Relaxed structures from a DFT study of Mg on C's site next to N on C's site in C (Fd-3m)

They can include metastable forms and reference structures, such as a clean host or a free molecule. Learned potentials proposed many of the starting structures, and made any amorphous part.

A periodic cell (C254MgN, charge +1, net moment 2 μB), relaxed in DD-r2SCAN (17.3% exact exchange):
256
Lattice="-7.0913 7.0913 7.0913 7.0913 -7.0913 7.0913 7.0913 7.0913 -7.0913" pbc="T T T"
C 6.201 6.204 -6.201
C 7.085 5.322 -5.319
C 5.316 7.091 -5.316
C 6.201 4.433 -4.432
C 4.431 6.205 -4.43
C 3.547 3.547 -3.545
C 7.086 3.547 -3.547
C 5.317 5.32 -3.546
C 3.547 7.095 -3.545
C 2.664 2.662 -2.657
C 4.432 4.434 -2.659
C 7.973 4.435 -2.664
C 2.665 6.214 -2.659
C 6.203 6.206 -2.661
C 4.432 7.98 -2.661
C 3.547 1.775 -1.773
C 7.088 1.773 -1.774
C 5.318 3.543 -1.777
C 8.865 3.547 -1.779
C 1.786 3.552 -1.766
C 3.548 5.324 -1.772
C 7.09 5.317 -1.777
C 1.774 7.096 -1.774
C 5.318 7.093 -1.775
C 3.543 8.866 -1.777
C 10.614 1.761 -1.747
C 2.663 0.89 -0.885
C 6.202 0.888 -0.887
C 9.72 0.882 -0.857
C 0.92 2.663 -0.852
C 4.433 2.66 -0.887
C 7.976 2.657 -0.889
C 2.666 4.438 -0.882
C 6.205 4.425 -0.895
C 0.889 6.213 -0.883
C 4.434 6.208 -0.887
C 2.656 7.982 -0.89
C -0.001 0 0.004
C 3.545 0.006 -0.004
C 7.086 0.001 0.002
C 10.63 -0.007 0.013
C 1.788 1.775 0.016
C 5.318 1.774 -0.001
C 8.85 1.772 0.013
C 3.549 3.547 0.003
C 7.091 3.543 -0.005
C 0.006 3.552 0.013
C 1.775 5.323 0.003
C 5.319 5.306 -0.014
C -0.002 7.096 0.002
C 3.543 7.098 0.001
C 1.754 8.868 -0.018
C 2.622 9.76 0.85
C 2.652 -0.875 0.88
C 6.199 -0.882 0.884
C 9.744 -0.891 0.894
C 0.887 0.89 0.89
C 4.431 0.89 0.885
C 7.968 0.886 0.893
C 11.52 0.885 0.892
C -0.885 2.662 0.892
C 2.668 2.661 0.895
C 6.204 2.658 0.885
C 9.749 2.657 0.889
C 0.89 4.438 0.894
C 4.434 4.43 0.885
C 7.982 4.424 0.881
C -0.887 6.214 0.893
C 2.661 6.21 0.889
C 6.209 6.176 0.856
C 0.882 7.982 0.884
C 4.436 7.992 0.883
C 0.875 11.53 0.88
C 3.5 8.903 1.728
C 3.535 -1.753 1.763
C 10.635 -1.775 1.777
C 1.768 0.006 1.773
C 5.316 0.004 1.771
C 8.858 -0.001 1.776
C -0.001 1.775 1.775
C 3.549 1.775 1.776
C 7.087 1.773 1.775
C 10.635 1.772 1.775
C -1.773 3.547 1.775
C 1.775 3.547 1.777
C 5.319 3.544 1.772
C 8.866 3.542 1.772
C 0 5.323 1.776
C 3.546 5.317 1.773
C 7.097 5.305 1.767
C -1.773 7.095 1.775
C 1.774 7.098 1.771
C 5.33 7.066 1.751
C -0.005 8.866 1.771
C -1.776 10.633 1.776
C 1.753 10.647 1.763
C 2.622 -2.622 2.65
C 6.19 -2.656 2.664
C 9.752 -2.658 2.662
C 0.875 -0.876 2.658
C 4.427 -0.878 2.655
C 7.974 -0.885 2.662
C -0.889 0.889 2.66
C 2.658 0.89 2.659
C 6.202 0.888 2.66
C 9.748 0.886 2.66
C -2.659 2.658 2.66
C 0.885 2.66 2.661
C 4.433 2.659 2.66
C 7.977 2.658 2.658
C -0.887 4.434 2.66
C 2.657 4.43 2.662
C 6.206 4.426 2.657
C -2.658 6.205 2.658
C 0.885 6.208 2.662
C 4.434 6.196 2.662
C -0.889 7.98 2.66
C 2.655 7.992 2.664
C -2.659 9.749 2.66
C 0.877 9.755 2.655
C 3.5 -3.501 3.507
C 1.754 -1.755 3.542
C 5.316 -1.764 3.544
C 8.876 -1.759 3.547
C -0.006 0.005 3.545
C 3.543 0.004 3.544
C 7.089 0.002 3.545
C -1.774 1.774 3.545
C 1.771 1.774 3.546
C 5.317 1.774 3.545
C 8.862 1.773 3.544
C -3.543 3.542 3.544
C -0.004 3.543 3.546
C 3.544 3.544 3.547
C 7.09 3.543 3.544
C -1.773 5.32 3.544
C 1.759 5.306 3.547
C 5.318 5.312 3.546
C -3.544 7.091 3.544
C -0.003 7.093 3.545
C -1.774 8.865 3.545
C 1.764 8.866 3.544
C 7.116 -3.523 3.557
C 3.523 7.066 3.557
C 4.436 -2.656 4.418
C 8.006 -2.629 4.437
C 2.656 -0.882 4.427
C 6.205 -0.881 4.433
C 0.885 0.888 4.43
C 4.432 0.888 4.43
C 7.976 0.888 4.431
C -0.889 2.659 4.43
C 2.657 2.658 4.432
C 6.202 2.658 4.43
C 9.749 2.659 4.429
C -2.66 4.433 4.429
C 0.877 4.425 4.433
C 4.429 4.426 4.434
C 7.978 4.428 4.429
C -4.429 6.204 4.429
C -0.889 6.206 4.431
C 2.628 6.176 4.437
C 6.204 6.193 4.432
C -2.659 7.98 4.43
C 0.88 7.977 4.433
C 2.655 9.746 4.418
C -0.889 9.75 4.43
C 6.387 -4.268 4.614
C 4.268 7.795 4.615
C 5.33 -3.523 5.344
C 3.543 -1.774 5.312
C 7.096 -1.76 5.324
C 1.774 0.001 5.314
C 5.318 0.002 5.317
C -0.002 1.773 5.316
C 3.547 1.773 5.315
C 7.086 1.774 5.313
C -1.775 3.547 5.314
C 1.767 3.543 5.319
C 5.316 3.543 5.318
C 8.859 3.546 5.313
C -3.546 5.322 5.313
C -0.005 5.317 5.318
C 3.539 5.305 5.325
C 7.09 5.315 5.318
C -5.316 7.092 5.318
C -1.775 7.096 5.313
C 1.759 7.086 5.324
C 7.124 -5.309 5.352
C 5.309 7.058 5.352
C 6.204 -6.204 6.217
C 4.434 -4.435 6.214
C 2.661 -2.662 6.2
C 6.209 -2.629 6.234
C 0.889 -0.89 6.196
C 4.434 -0.885 6.202
C -0.886 0.885 6.199
C 2.665 0.886 6.196
C 6.203 0.888 6.204
C -2.664 2.663 6.196
C 0.883 2.657 6.204
C 4.431 2.658 6.204
C 7.967 2.661 6.195
C -4.439 4.439 6.194
C -0.892 4.435 6.201
C 2.653 4.424 6.209
C 6.201 4.428 6.206
C -2.661 6.215 6.195
C 0.877 6.201 6.209
C 4.427 6.17 6.239
C 5.318 -5.319 7.098
C 3.546 -3.546 7.092
C 1.775 -1.776 7.087
C 5.319 -1.759 7.104
C 0.005 -0.005 7.078
C 3.548 -0.001 7.086
C -1.776 1.775 7.083
C 1.785 1.772 7.078
C 5.317 1.773 7.09
C -0.007 3.547 7.093
C 3.544 3.542 7.094
C 7.085 3.546 7.087
C -3.556 3.556 7.072
C -5.324 5.323 7.087
C -1.778 5.337 7.073
C 1.768 5.316 7.094
C 5.316 5.302 7.108
C 0.915 0.882 7.948
C -2.669 4.469 7.941
C 4.434 -2.658 7.98
C 2.666 -0.891 7.972
C 4.432 0.886 7.976
C -0.901 2.654 7.975
C 2.661 2.657 7.976
C 6.201 2.659 7.977
C 0.881 4.429 7.98
C 4.43 4.423 7.987
C 0.025 1.761 8.842
C -1.812 3.59 8.819
C 3.549 -1.775 8.863
C 1.786 -0.007 8.858
C 3.547 1.772 8.863
C 1.773 3.545 8.865
C -0.007 5.317 8.862
C -0.704 0.704 9.587
N -2.83 2.829 9.58
C 2.668 -2.668 9.749
C 0.92 -0.921 9.747
C 2.664 0.885 9.748
C 0.895 2.657 9.753
C 1.788 -1.789 10.635
C 0.033 -0.034 10.628
Mg -1.799 1.798 10.611
C 1.779 1.772 10.638
C 0.898 0.887 11.523
C 0.883 -0.884 13.294

A periodic cell (C254MgN, net moment 1 μB), relaxed in DD-r2SCAN (17.3% exact exchange):
256
Lattice="-7.0913 7.0913 7.0913 7.0913 -7.0913 7.0913 7.0913 7.0913 -7.0913" pbc="T T T"
C 7.091 5.321 -5.318
C 5.322 7.09 -5.323
C 6.206 4.435 -4.432
C 6.205 7.975 -4.432
C 4.428 9.742 -4.428
C 7.091 3.561 -3.529
C 5.323 5.318 -3.549
C 5.317 8.859 -3.542
C 3.542 10.632 -3.543
C 6.206 2.659 -2.656
C 9.755 2.664 -2.651
C 4.441 4.426 -2.665
C 7.978 4.441 -2.65
C 6.207 6.204 -2.66
C 4.434 7.973 -2.661
C 7.091 1.773 -1.77
C 10.641 1.774 -1.769
C 5.323 3.542 -1.773
C 8.865 3.549 -1.768
C 3.562 5.309 -1.782
C 7.092 5.322 -1.769
C 5.321 7.089 -1.774
C 3.541 8.858 -1.775
N 1.059 6.035 -1.056
C 6.205 0.884 -0.885
C 9.75 0.886 -0.885
C 4.44 2.649 -0.887
C 0.888 2.651 -0.889
C 7.977 2.659 -0.885
C 2.692 4.395 -0.893
C 6.207 4.431 -0.886
C 4.438 6.201 -0.89
C 2.659 7.963 -0.883
C 6.206 7.974 -0.884
C 4.431 9.747 -0.883
C 3.545 -0.001 0
C 7.09 -0.001 0
C 10.637 0 -0.001
C 14.181 -0.001 0
C 1.772 1.769 -0.001
C 5.322 1.768 -0.001
C 8.86 1.768 0.001
C 12.41 1.771 0.001
C 0 3.538 0
C 3.561 3.527 -0.004
C 7.091 3.545 0
C 10.623 3.531 0.005
C 1.811 5.274 -0.037
C 5.321 5.317 -0.002
Mg 0.056 7.086 -0.005
C 3.551 7.089 -0.002
C 1.792 8.892 0.007
C 2.659 -0.885 0.887
C 6.205 -0.886 0.885
C 13.297 -0.886 0.884
C 0.884 0.884 0.885
C 4.432 0.885 0.885
C 7.975 0.884 0.885
C 11.523 0.885 0.886
C -0.889 2.653 0.889
C 2.66 2.654 0.883
C 6.205 2.659 0.884
C 9.742 2.65 0.886
C 0.876 4.427 0.881
C 4.434 4.429 0.882
C 7.977 4.432 0.886
C 2.659 6.208 0.872
C 6.206 6.206 0.883
C 4.436 7.979 0.888
C 2.689 9.782 0.89
C 0.887 11.529 0.887
C -1.025 6.056 1.05
C 1.076 8.183 1.092
C 3.55 -1.769 1.774
C 1.769 0 1.769
C 5.318 0 1.771
C 8.864 -0.002 1.769
C -0.001 1.77 1.773
C 3.542 1.772 1.769
C 7.09 1.772 1.77
C 10.634 1.768 1.772
C -1.779 3.532 1.781
C 1.772 3.545 1.768
C 5.317 3.548 1.768
C 8.861 3.541 1.773
C -0.031 5.281 1.812
C 3.541 5.316 1.767
C 7.09 5.323 1.767
C -1.803 7.064 1.806
C 1.792 7.098 1.801
C 5.319 7.091 1.772
C 0.002 8.895 1.804
C 3.557 8.87 1.779
C 1.777 10.651 1.78
C 11.532 -0.888 2.649
C 6.204 4.443 2.646
C 2.664 -2.651 2.664
C 0.886 -0.885 2.659
C 4.433 -0.883 2.659
C 7.979 -0.889 2.652
C 2.651 0.885 2.651
C 6.202 0.889 2.654
C 9.751 0.883 2.655
C 0.882 2.656 2.66
C 4.428 2.662 2.651
C 7.974 2.66 2.656
C -0.885 4.394 2.696
C 2.654 4.433 2.656
C 9.744 4.428 2.662
C -2.69 6.206 2.692
C 0.877 6.199 2.67
C 4.431 6.207 2.657
C -0.891 7.971 2.669
C 2.689 7.981 2.691
C 0.888 9.784 2.693
C 3.55 -3.542 3.55
C 1.773 -1.768 3.55
C 5.325 -1.772 3.549
C 8.871 -1.782 3.527
C 0 0 3.546
C 3.532 0.004 3.531
C 7.091 0 3.539
C 10.652 -0.004 3.528
C 1.769 1.772 3.542
C 5.312 1.78 3.532
C 8.863 1.767 3.546
C 3.542 3.548 3.542
C 7.086 3.565 3.525
C 1.77 5.318 3.548
C 5.316 5.322 3.54
C 8.86 5.318 3.548
C 7.09 7.09 3.544
C -1.773 8.862 3.548
C -0.005 3.525 3.565
C -1.78 5.31 3.56
C -3.563 7.086 3.563
C -0.002 7.09 3.552
C 3.558 7.092 3.56
C 1.777 8.871 3.561
C 4.437 -2.655 4.437
C 7.983 -2.692 4.399
C 2.658 -0.884 4.432
C 6.214 -0.876 4.433
C 9.784 -0.894 4.396
C 0.885 0.885 4.432
C 4.406 0.885 4.404
C 7.967 0.88 4.428
C -0.887 2.646 4.444
C 2.652 2.662 4.428
C 6.206 2.696 4.394
C 9.746 2.655 4.433
C -2.664 4.426 4.44
C 0.882 4.427 4.437
C 4.427 4.439 4.427
C 7.974 4.436 4.428
C -4.443 6.205 4.441
C -0.89 6.2 4.438
C 2.659 6.206 4.436
C 6.203 6.206 4.43
C -2.662 7.973 4.436
C 0.887 7.978 4.438
C 4.439 7.978 4.44
C -4.428 9.74 4.426
C 8.871 -3.564 5.31
C 5.325 -3.542 5.32
C 3.549 -1.769 5.323
C 7.125 -1.811 5.281
C 1.772 0.001 5.319
C 5.297 0.028 5.296
C 8.902 -0.038 5.274
C -0.001 1.766 5.324
C 3.535 1.779 5.313
C 7.06 1.812 5.281
C -1.775 3.539 5.323
C 1.768 3.547 5.319
C 8.861 3.548 5.318
C 5.311 3.559 5.31
C -3.55 5.318 5.322
C -0.002 5.316 5.321
C 3.542 5.322 5.318
C 7.089 5.32 5.317
C -5.324 7.089 5.323
C -1.774 7.089 5.321
C 1.772 7.092 5.321
C 5.321 7.092 5.321
C -3.543 8.858 5.318
C 6.066 1.05 6.057
C 6.205 -6.207 6.206
C 4.433 -4.433 6.209
C 2.658 -2.66 6.208
C 6.214 -2.659 6.216
C 0.886 -0.885 6.206
C 4.434 -0.881 6.211
C 2.657 0.888 6.203
C 0.885 2.657 6.206
C 4.401 2.691 6.206
C 7.969 2.67 6.199
C -4.432 4.435 6.206
C -0.888 4.43 6.207
C 2.649 4.441 6.205
C 6.201 4.438 6.201
C -2.66 6.204 6.207
C 0.883 6.206 6.206
C 4.431 6.206 6.204
C 7.975 6.206 6.206
C -4.433 7.975 6.205
C 1.772 -1.773 7.092
C 5.297 -1.796 7.12
C 0 -0.001 7.091
C 3.545 0 7.092
C -1.772 1.771 7.092
C 1.772 1.772 7.09
C 5.289 1.805 7.065
C -0.001 3.544 7.091
C -3.533 3.559 7.092
C 3.528 3.562 7.086
C 7.089 3.552 7.09
C -5.319 5.32 7.092
C -1.77 5.321 7.092
C 1.767 5.322 7.089
C 5.317 5.32 7.09
C 4.406 -2.688 7.977
C 2.657 -0.888 7.979
C 0.886 0.884 7.976
C 4.431 0.883 7.975
C -0.886 2.658 7.977
C 2.657 2.659 7.974
C 6.2 2.668 7.971
C -2.652 4.439 7.979
C 0.885 4.431 7.975
C 4.429 4.435 7.974
C 2.658 6.205 7.975
C 3.535 -1.779 8.871
C 1.772 -0.002 8.863
C 0 1.768 8.86
C 3.546 1.769 8.861
C -1.77 3.548 8.864
C 1.773 3.541 8.858
C 5.318 3.547 8.862
C 0 5.317 8.861
C 3.548 5.318 8.858
C 0.885 -0.886 9.749
C -0.886 0.886 9.75
C 0.887 2.65 9.742
C 4.434 2.655 9.747
C -0.884 4.431 9.748
C 2.664 4.426 9.741
C 2.657 0.883 9.751
C -2.652 2.663 9.755
C -1.77 1.772 10.64
C 1.773 1.767 10.633
C 0.002 3.529 10.621
C 3.549 3.54 10.632
C 0.885 0.884 11.523
C -0.884 2.656 11.522
C 0 1.769 12.409

A periodic cell (C254MgN, charge -1), relaxed in DD-r2SCAN (17.3% exact exchange):
256
Lattice="-7.0913 7.0913 7.0913 7.0913 -7.0913 7.0913 7.0913 7.0913 -7.0913" pbc="T T T"
C 7.087 5.319 -5.32
C 4.432 6.206 -4.432
C 7.973 6.206 -4.435
C 6.203 7.978 -4.434
C 5.318 5.314 -3.551
C 7.09 7.088 -3.551
C 3.545 3.547 -3.546
C 7.088 3.545 -3.546
C 10.604 3.514 -3.513
C 3.548 7.097 -3.545
C 2.659 2.663 -2.658
C 6.201 2.66 -2.659
C 4.431 4.432 -2.66
C 7.975 4.428 -2.659
C 2.664 6.209 -2.656
C 6.203 6.194 -2.671
C 4.434 7.978 -2.661
C 9.714 2.663 -2.625
C 3.543 1.778 -1.777
C 7.085 1.773 -1.769
C 10.628 1.767 -1.761
C 5.317 3.546 -1.773
C 8.843 3.541 -1.754
C 1.788 3.551 -1.756
C 3.548 5.319 -1.77
C 7.091 5.315 -1.778
C 1.775 7.096 -1.769
C 5.322 7.073 -1.792
C 3.545 8.87 -1.77
C 2.652 0.895 -0.892
C 6.2 0.889 -0.887
C 9.745 0.883 -0.879
C 13.292 0.886 -0.885
C 0.886 2.663 -0.885
C 4.431 2.662 -0.886
C 7.965 2.66 -0.875
C 11.52 2.658 -0.883
C 2.667 4.432 -0.877
C 6.203 4.431 -0.887
C 9.747 4.43 -0.883
C 0.888 6.209 -0.88
C 4.433 6.202 -0.889
C 7.98 6.198 -0.89
C 6.2 7.944 -0.921
C 2.661 7.982 -0.883
C 2.626 11.528 -0.918
C 3.536 0.016 -0.008
C 10.635 -0.003 0.004
C 14.176 0.004 -0.001
C 1.767 1.778 -0.001
C 5.316 1.776 0
C 8.857 1.772 0.004
C 12.407 1.773 0.001
C -0.002 3.547 0.001
C 3.549 3.548 0.005
C 7.084 3.545 0.005
C 10.635 3.545 0.001
C 1.774 5.319 0.004
C 5.318 5.318 0
C 8.866 5.315 0
C -0.001 7.097 0.004
C 3.547 7.092 0.003
C 7.096 7.079 -0.007
C 5.348 8.832 -0.031
C 1.774 8.87 0.001
C 3.509 10.671 -0.035
C 1.755 12.418 -0.008
C 2.626 -0.854 0.883
C 6.197 -0.886 0.897
C 9.752 -0.884 0.889
C 13.292 -0.886 0.887
C 0.876 0.895 0.886
C 4.429 0.893 0.885
C 7.976 0.888 0.89
C 11.522 0.887 0.887
C 2.658 2.662 0.887
C 6.201 2.661 0.889
C 9.749 2.66 0.888
C 0.884 4.432 0.887
C 4.432 4.432 0.888
C 7.975 4.432 0.887
C -0.888 6.206 0.888
C 2.655 6.202 0.889
C 6.205 6.202 0.884
C 0.883 7.978 0.89
C 4.433 7.975 0.889
C -0.89 9.753 0.889
C 2.658 9.757 0.897
C 0.879 11.525 0.885
C 3.509 -1.737 1.739
C 10.636 -1.772 1.774
C 7.122 -1.742 1.804
C 1.756 0.016 1.77
C 5.317 0.006 1.773
C 8.881 0.019 1.778
C 12.408 0.001 1.773
C -0.006 1.777 1.772
C 3.544 1.776 1.772
C 7.089 1.775 1.774
C 10.64 1.779 1.774
C 1.771 3.546 1.773
C 5.317 3.546 1.773
C 8.862 3.546 1.772
C -0.007 5.314 1.774
C 3.544 5.318 1.774
C 7.089 5.318 1.772
C 1.752 7.073 1.778
C 5.317 7.09 1.773
C 3.513 8.832 1.804
C -0.003 8.865 1.774
C 1.766 10.637 1.773
C 9.752 -2.657 2.661
C 4.441 -0.886 2.653
C 8.01 -0.851 2.656
C 2.657 0.889 2.656
C 6.206 0.891 2.662
C 9.76 0.898 2.659
C -2.658 2.662 2.658
C 0.885 2.66 2.657
C 4.433 2.661 2.657
C 7.976 2.661 2.659
C -0.89 4.43 2.658
C 2.657 4.431 2.659
C 6.202 4.432 2.658
C 9.749 4.432 2.657
C 0.873 6.194 2.659
C 4.428 6.202 2.661
C 7.977 6.203 2.656
C 2.623 7.944 2.656
C -0.89 7.978 2.659
C 6.199 7.978 2.655
C 0.88 9.748 2.662
C -0.89 11.521 2.657
C 2.658 11.513 2.653
C 6.36 -2.495 2.816
C 4.267 9.594 2.816
C 1.774 -1.774 3.54
C 3.545 -0.003 3.54
C -1.773 1.774 3.544
C 1.775 1.773 3.541
C 5.318 1.775 3.545
C 8.866 1.778 3.546
C -0.002 3.545 3.544
C 3.549 3.545 3.54
C 7.086 3.547 3.542
C -1.776 5.319 3.543
C 1.766 5.315 3.547
C 5.316 5.318 3.545
C 8.859 5.319 3.541
C -0.007 7.088 3.546
C 7.086 7.093 3.542
C -1.776 8.868 3.542
C 7.117 -3.517 3.573
C 8.875 -1.766 3.552
C 5.348 -1.742 3.578
C 7.097 0.014 3.553
C 3.537 7.079 3.552
C 5.288 8.837 3.573
C 1.758 8.857 3.553
C 6.199 -4.428 4.432
C 4.433 -2.662 4.435
C 2.661 -0.89 4.428
C 0.889 0.883 4.424
C 4.434 0.888 4.432
C 7.98 0.895 4.436
C -0.885 2.657 4.427
C 2.669 2.66 4.421
C 6.203 2.661 4.432
C 9.748 2.663 4.429
C -2.663 4.434 4.426
C 0.885 4.428 4.431
C 4.431 4.432 4.431
C 7.968 4.433 4.424
C -0.891 6.206 4.429
C 2.654 6.198 4.436
C 6.2 6.203 4.433
C -2.662 7.986 4.424
C 0.877 7.974 4.436
C 8.007 -2.662 4.463
C 6.2 -0.851 4.466
C 4.434 7.947 4.463
C 7.086 -5.314 5.317
C 5.317 -3.545 5.32
C 3.547 -1.776 5.318
C 7.096 -1.766 5.331
C 1.775 -0.003 5.314
C 5.322 0.019 5.337
C 0.006 1.766 5.305
C 3.548 1.772 5.314
C 7.09 1.778 5.322
C -1.774 3.546 5.313
C 1.79 3.541 5.3
C 5.316 3.546 5.318
C 8.847 3.549 5.303
C -3.555 5.326 5.302
C -0.007 5.318 5.322
C 3.544 5.315 5.322
C 7.085 5.319 5.315
C -1.778 7.107 5.303
C 1.767 7.088 5.322
C 5.312 7.075 5.336
C 6.205 -2.657 6.208
C 4.433 -0.884 6.208
C 2.665 0.883 6.201
C 6.203 0.898 6.216
C -2.65 2.666 6.205
C 0.919 2.663 6.17
C 4.432 2.66 6.205
C 7.973 2.663 6.204
C -0.894 4.421 6.205
C 2.661 4.43 6.203
C 6.201 4.432 6.205
C -2.665 6.237 6.173
C 0.881 6.201 6.209
C 4.431 6.196 6.215
C 7.967 6.21 6.2
C 5.318 -1.772 7.092
C 3.548 -0.003 7.091
C 1.783 1.767 7.084
C 5.318 1.779 7.096
C 0.031 3.514 7.06
C 3.545 3.545 7.091
C 7.087 3.547 7.091
C 1.771 5.315 7.095
C 5.315 5.314 7.096
C -1.808 5.354 7.056
C -0.007 7.088 7.092
C -0.731 2.502 7.814
N -2.831 4.602 7.808
C 6.202 -4.43 7.978
C 4.432 -2.661 7.978
C 2.667 -0.896 7.978
C 0.915 0.856 7.981
C 4.431 0.887 7.978
C 2.661 2.658 7.976
C 0.888 4.43 7.98
C 4.431 4.43 7.98
C 0.026 1.746 8.836
Mg -1.791 3.563 8.847
C 5.317 -3.546 8.864
C 3.549 -1.777 8.862
C 1.788 -0.017 8.859
C 5.317 0.001 8.864
C 3.545 1.773 8.863
C 1.772 3.546 8.864
C 5.316 3.546 8.864
C 4.431 -0.886 9.748
C 2.659 0.886 9.748
C 0.885 2.664 9.746
C 4.43 2.661 9.749
C 3.544 -3.544 10.634
C 3.543 0.004 10.632
C 1.769 1.777 10.633
C 2.652 -0.881 11.515
C 0.88 0.891 11.519
C 1.766 0.006 12.404
